[r²SCAN] SrCuScSe3 (Cmcm): root mean square displacement (RMSD) of Sc along the crystallographic a axis at 298 K = 0.091 Å, root mean square displacement (RMSD) of Sc along the crystallographic b axis at 298 K = 0.100 Å, r.m.s. amplitude of thermal vibration of Sc along the c-axis at T = 298 K = 0.096 Å, root mean square displacement (RMSD) of Se along the crystallographic a axis at 298 K = 0.089 Å, root mean square displacement (RMSD) of Se along the crystallographic b axis at 298 K = 0.094 Å, r.m.s. amplitude of thermal vibration of Se along the c-axis at T = 298 K = 0.095 Å